Simulation summary

reaction Ru(CH2CHCHCH2)(PhEt)* → Ru(CH2CHCCH2)(PhEt)* + H* on Ru(10-15) precovered with 1.2 PhEt per nm², 1.69 nm² cell, PhEt: ethylbenzene by harmonic transition-state theory on r2SCAN+rVV10//rev-vdW-DF2 (remark: the same calculation in rev-vdW-DF2 missed its lab check on clean surfaces' barriers; may be too fast, as any rise to the separated fragments isn't counted) => log10 of the reaction probability per collision from the gas (300 °C, if the layer doesn't block it) 0.0
reaction Si2Cl6* → 2 SiCl3* on Ni/Si-terminated NiSi(111) precovered with 1.9 Me-amd per nm², 1.54 nm² cell, Me-amd: N,N'-dimethylacetamidinate by harmonic transition-state theory on RPBE//rev-vdW-DF2 (remark: the search may have missed a lower arrangement of the layer; only an estimate, as no saddle converged; may be too fast, as any rise to the separated fragments isn't counted) => log10 of the reaction probability per collision from the gas (300 °C, if the layer doesn't block it) -21.3
dissociation of adsorbed CH₃CH(CH₃)OH into adsorbed CH₃CH(CH₃)O and H on Rh(111) with 1.9 preadsorbed Cp ligands per nm², simulation cell of 1.57 nm² in the surface plane by harmonic transition-state theory on optB88-vdW//rev-vdW-DF2 (remark: the same calculation in rev-vdW-DF2 missed its lab check on clean surfaces' barriers; any barrier to entering the layer is left out; may be too fast, as any rise to the separated fragments isn't counted) => log10 of the reaction probability per collision from the gas (300 °C, if the layer doesn't block it) -0.9
dissociation of adsorbed Si₃H₈ into adsorbed SiH₃SiH₂SiH₂ and H on Cl-covered, Si-terminated tetragonal MoSi₂(112) (8.1 Cl nm⁻²), simulation cell of 1.24 nm² in the surface plane by harmonic transition-state theory on optB88-vdW//rev-vdW-DF2 (remark: the same calculation in rev-vdW-DF2 missed its lab check on clean surfaces' barriers; the layer has a lower arrangement that the search missed; the surface itself rearranges; the layer rearranges into a higher form than its reference, and a lower one may exist; may include a further rebuilding of the surface) => log10 of the reaction probability per collision from the gas (300 °C, if the layer doesn't block it) -14.4
the reaction CH3OH* → CH3O* + H* on Mo(321) precovered with 1.8 acac per nm², 1.67 nm² cell, acac: acetylacetonate by harmonic transition-state theory on RPBE//rev-vdW-DF2 (remark: the layer has a lower arrangement that the search missed; any barrier to entering the layer is left out) => log10 of the reaction probability per collision from the gas (300 °C, if the layer doesn't block it) -7.7
reaction ScCp3* → Sc(cyclo[CCHCHCHCH])Cp2* + H* on Sc/Si-terminated ScSi(010) (axes c < a < b) by harmonic transition-state theory on r2SCAN+rVV10//rev-vdW-DF2 (remark: the same calculation in rev-vdW-DF2 missed its lab check on barriers) => log10 of the reaction probability per collision from the gas (300 °C) 0.0
loss of one H atom from adsorbed (CH₃)₃CNH₂ to the Ir(111) surface, leaving CH₃C(CH₂)(CH₃)NH₂* and H*, at a PF₃ precoverage of 2.9 per nm², simulation cell of 1.03 nm² in the surface plane by harmonic transition-state theory on rev-vdW-DF2 (remark: this method missed its lab check on clean surfaces' barriers; any barrier to entering the layer is left out; may be too fast, as any rise to the separated fragments isn't counted) => log10 of the reaction probability per collision from the gas (300 °C, if the layer doesn't block it) 0.0
reaction Rh(CH2CHCH2)(CO)2* → Rh(CH2CHCH2)(CO)* + CO* on Si-terminated MnP-type RhSi(011) (axes b < a < c) precovered with 3.8 CH2CHCH2 per nm², simulation cell of 1.58 nm² in the surface plane by harmonic transition-state theory on rev-vdW-DF2 (remark: this method missed its lab check on clean surfaces' barriers; the layer has a lower arrangement that the search missed; the layer rearranges into a higher form than its reference, and a lower one may exist; any barrier to entering the layer is left out; may be too fast, as any rise to the separated fragments isn't counted) => log10 of the reaction probability per collision from the gas (300 °C, if the layer doesn't block it) 0.0
the reaction Si2H6* → SiH3SiH2* + H* on Ru/Si-terminated CsCl-type RuSi(110) precovered with 7.2 Cl per nm², 0.97 nm² cell by harmonic transition-state theory on rev-vdW-DF2 (remark: this method missed its lab check on clean surfaces' barriers; the surface itself rearranges; the layer rearranges into a higher form than its reference, and a lower one may exist; any barrier to entering the layer is left out) => log10 of the reaction probability per collision from the gas (300 °C, if the layer doesn't block it) 0.0
reaction Sc(Me-amd)3* → Sc(CH3NC(CH3)NCH2)(Me-amd)2* + H* on Al/Sc-terminated Al3Sc(111) precovered with 2.5 CH3CH(CH2)CH3 per nm², 2.03 nm² cell, Me-amd: N,N'-dimethylacetamidinate by harmonic transition-state theory on RPBE//rev-vdW-DF2 (remark: may be too fast, as any rise to the separated fragments isn't counted) => log10 of the reaction probability per collision from the gas (300 °C, if the layer doesn't block it) -41.8
dissociation of adsorbed SiClF₃ into adsorbed SiF₃ and Cl on F-covered, Si-terminated tetragonal WSi₂(112) (9.6 F nm⁻²), simulation cell of 1.24 nm² in the surface plane by harmonic transition-state theory on rev-vdW-DF2 (remark: this method missed its lab check on clean surfaces' barriers; the barrier may be too high, as the path starts above the reactants' lowest state; the surface itself rearranges; the layer rearranges into a higher form than its reference, and a lower one may exist; may include a further rebuilding of the surface) => log10 of the reaction probability per collision from the gas (300 °C, if the layer doesn't block it) -21.0
reaction TiF4* → TiF3* + F* on Al-terminated γ-TiAl(110) precovered with 8.8 CH3 per nm², simulation cell of 1.37 nm² in the surface plane by harmonic transition-state theory on rev-vdW-DF2 (remark: this method missed its lab check on clean surfaces' barriers; the layer has a lower arrangement that the search missed; the barrier may be too high, as the path starts above the reactants' lowest state; the surface itself rearranges; the layer rearranges into a higher form than its reference, and a lower one may exist; the search may have missed a lower arrangement of the layer; may include a further rebuilding of the surface; the layer is metastable; any barrier to entering the layer is left out; may be too fast, as any rise to the separated fragments isn't counted) => log10 of the reaction probability per collision from the gas (300 °C, if the layer doesn't block it) -1.9
reaction Ru(Me-amd)2(CO)2* → Ru(CH3NC(CH3)NCH2)(Me-amd)(CO)2* + H* on Al-terminated RuAl(100) precovered with 1.9 CH3CH(CH2)CH3 per nm², 1.61 nm² cell, Me-amd: N,N'-dimethylacetamidinate by harmonic transition-state theory on rev-vdW-DF2 (remark: this method missed its lab check on clean surfaces' barriers; any barrier to entering the layer is left out; may be too fast, as any rise to the separated fragments isn't counted) => log10 of the reaction probability per collision from the gas (300 °C, if the layer doesn't block it) 0.0
the reaction NiCl2* → NiCl* + Cl* on Ni-terminated δ-Ni2Si(100) (axes b < a < c) precovered with 5.7 Cl per nm², 1.05 nm² cell by harmonic transition-state theory on RPBE//rev-vdW-DF2 (remark: the saddle has no imaginary mode on a rigid slab) => log10 of the reaction probability per collision from the gas (300 °C, if the layer doesn't block it) 0.0
the reaction Si2Cl6* → 2 SiCl3* on Si-terminated NbSi2(10-12) precovered with 13.7 F per nm², 1.53 nm² cell by harmonic transition-state theory on rev-vdW-DF2 (remark: this method missed its lab check on clean surfaces' barriers; the barrier may be too high, as the path starts above the reactants' lowest state; the surface itself rearranges; the layer rearranges into a higher form than its reference, and a lower one may exist; may include a further rebuilding of the surface; no saddle, and the path may rise further; may be too fast, as any rise to the separated fragments isn't counted) => log10 of the reaction probability per collision from the gas (300 °C, if the layer doesn't block it) -28.1
SiHCl₃* scission to SiHCl₂* + Cl* on Si-terminated CoSi₂ (111) precovered by 9.0 Cl nm⁻², simulation cell of 1.12 nm² in the surface plane by harmonic transition-state theory on rev-vdW-DF2 (remark: this method missed its lab check on clean surfaces' barriers; the barrier may be too high, as the path starts above the reactants' lowest state; the saddle has no imaginary mode on a rigid slab; may include a further rebuilding of the surface; the saddle is mainly another motion than the bond's breaking) => log10 of the reaction probability per collision from the gas (300 °C, if the layer doesn't block it) -33.0
decomposition of surface-bound SiH₂I₂ to surface-bound SiH₂I and I on Si-terminated IrSi(011) (b < a < c) bearing an Ir precoverage of 19.1 per nm², simulation cell of 1.57 nm² in the surface plane by harmonic transition-state theory on RPBE//rev-vdW-DF2 (remark: the surface itself rearranges; the saddle is mainly another motion than the bond's breaking) => log10 of the reaction probability per collision from the gas (300 °C) -4.0
the reaction Ti(C6H6)2* → Ti(C6H6)* + C6H6* on Si-terminated C54-TiSi2(111) precovered with 1.7 C6H6 per nm², 1.82 nm² cell by harmonic transition-state theory on optB88-vdW//rev-vdW-DF2 (remark: the same calculation in rev-vdW-DF2 missed its lab check on clean surfaces' barriers; the path may rise further; any barrier to entering the layer is left out; only an estimate, as no saddle converged; may be too fast, as any rise to the separated fragments isn't counted) => log10 of the reaction probability per collision from the gas (300 °C, if the layer doesn't block it) 0.0
reaction Pt(MeCp)(CH3)3* → Pt(cyclo[C(CH2)CHCHCHCH])(CH3)3* + H* on Pt(111) by harmonic transition-state theory on RPBE//rev-vdW-DF2 => log10 of the reaction probability per collision from the gas (300 °C) -15.4
TiF₄(ads) → TiF₃(ads) + F(ads) on Al-terminated Al₃Ti(110), C₂H₅-precovered at 5.7 nm⁻², simulation cell of 1.4 nm² in the surface plane by harmonic transition-state theory on r2SCAN+rVV10//rev-vdW-DF2 (remark: the same calculation in rev-vdW-DF2 missed its lab check on clean surfaces' barriers; the barrier may be too high, as the path starts above the reactants' lowest state; the saddle has no imaginary mode on a rigid slab; the layer rearranges into a higher form than its reference, and a lower one may exist; any barrier to entering the layer is left out; may be too fast, as any rise to the separated fragments isn't counted) => log10 of the reaction probability per collision from the gas (300 °C, if the layer doesn't block it) -1.7